Computed values

Crystal	Symmetry	Case	Functional	Result
ordered MgIn0.8Ga0.2	P4/mmm	neutral Ga vacancy, 40 atoms per supercell	DFT-LDA	density of states within about 0.4 eV of the Fermi level 0.405 states/eV per atom
RhAgP2O8	P-1	neutral native P interstitial, 36 atoms per supercell	hybrid DFT (HSE06)	density of states within about 0.4 eV of the Fermi level 0.086 states/eV per atom; spin polarisation near the Fermi level -76.95 %; net spin moment of the cell 1 μB; largest spin moment on one atom 0.545 μB